Crystal, Symmetry, System, Functional, Remark, Result, experimental value
SnReSe4, C2/m, -, rVV10, -, "near-Fermi-level density of states (DOS, window half-width ≈ 0.2 eV) 0.614 states/eV per atom; spin polarisation near the Fermi level 32.71 %; highest spin moment of any atom 0.951 Bohr magnetons", -
W3MoCu2Al10, P4/mmm, +0.5% biaxial strain in the (001) plane, PBEsol, -, calculated E_gap 0.00 eV, -
Ca2YSe3, P-3m1, -, MACE-MPA-0 (machine-learned potential), -, elastic stiffness constant C44 46.65 GPa; Hill-averaged Poisson ratio 0.234; polycrystalline P-wave velocity 4.865 km s⁻¹; transverse elastic wave velocity in the polycrystal 2.867 km s⁻¹; Debye temperature from elastic wave velocities 321.6 K, -
BaBiO3, Pm-3m, at 2 GPa, r2SCAN, -, bulk modulus B_0 131 GPa, BaBiO3 (C2/m): bulk modulus = 157 GPa (high-pressure X-ray diffraction)
ordered Hg0.4Zn0.6Te, R3m, -, Stillinger-Weber (force field), without LO-TO splitting, maximum zone-center phonon frequency (no LO-TO splitting) 270 cm-1, -
RbLaS2, R-3m, -, r2SCAN, -, bulk modulus B_0 40 GPa, -
Rh2Pt7, Fmmm, -, WC, -, "near-Fermi-level density of states (DOS, window half-width ≈ 0.2 eV) 1.884 states/eV per atom", -
Ta8CP3, P422, -, SevenNet-l3i5 (machine-learned potential), -, elastic stiffness constant C44 88.22 GPa; Hill-averaged Poisson ratio 0.339; polycrystalline P-wave velocity 4.861 km s⁻¹; transverse elastic wave velocity in the polycrystal 2.400 km s⁻¹; Debye temperature from elastic wave velocities 324.3 K, -
NiTiO3, R32, under biaxial strain of -3% in the (0001) plane, r2SCAN, not the ground state, ε_zz (z normal to the (0001) plane) 2.833 %, -
U2N3, P-3m1, -, PBEsol, -, total magnetic moment per atom 0.60 Bohr magnetons per atom, -
TlIrS2, P63/mmc, -, SCAN, -, atomic volume 20.2 A^3/atom, -
RaSr4O5, C2/m, -, PBEsol, -, atomic volume 18.1 A^3/atom, -